Computed values

| compound | case | functional | remark | log10 of the reaction probability per collision from the gas (300 °C, if the layer doesn't block it) |
|---|---|---|---|---|
| reaction MoCp2Cl2* → MoCp2Cl* + Cl* on Mo(110) precovered with 3.4 C2H5 per nm² | supercell area of 1.75 nm² | harmonic transition-state theory on r²SCAN+rVV10//rev-vdW-DF2 | the same calculation in rev-vdW-DF2 missed its lab check on clean surfaces' barriers; any barrier to entering the layer is left out; may be too fast, as any rise to the separated fragments isn't counted | 0.0 |
| reaction Ru(cymene)(chd)* → Ru(cyclo[CH2CHCHCHCHCH])(cymene)* + H* on Ru(10-15) precovered with 11.8 H per nm² | 1.69 nm² cell, chd: 1,3-cyclohexadiene, cymene: p-cymene | harmonic transition-state theory on rev-vdW-DF2 | this method missed its lab check on clean surfaces' barriers; no saddle, as the path falls straight to the products; may be too fast, as any rise to the separated fragments isn't counted | 0.0 |
| CH3CH2OH* → CH2CH2OH* + H* on Rh(111) precovered with 3.0 PF3/nm² | supercell area of 1.01 nm² | harmonic transition-state theory on r²SCAN+rVV10//rev-vdW-DF2 | the same calculation in rev-vdW-DF2 missed its lab check on clean surfaces' barriers; any barrier to entering the layer is left out; the slab's lower magnetic state isn't used | -0.2 |